{"compound": "potassium mercury rhenium chloride (K2HgReCl8)", "space_group": "P2/m, monoclinic", "method": "r2SCAN+rVV10", "absolute local spin moment on Re including SOC [Bohr magnetons]": 1.75}
{"compound": "bismuth iron gallium oxide (Bi2FeGaO6)", "space_group": "P21/c, monoclinic", "method": "r2SCAN+U", "absolute local spin moment on Fe including SOC [Bohr magnetons]": 4.00}